Computed values

low-density amorphous structure of InGaZnO$_4$ at 4.75 grams per cubic centimetre, Zn atom (bonded to 4 O; 3.91 Å from the defect) at an O vacancy (charge 0; the missing O was bonded to 1 In and 2 Ga; nearest metals Ga at 1.5 Å, In at 1.9 Å, Ga at 2.7 Å, Zn at 3.2 Å and Zn at 3.3 Å)
functional: LAK on r2SCAN geometries
remark: such values missed their lab check; a learned potential made the glass
⁶⁷Zn NQCC (C_Q): 22.4 MHz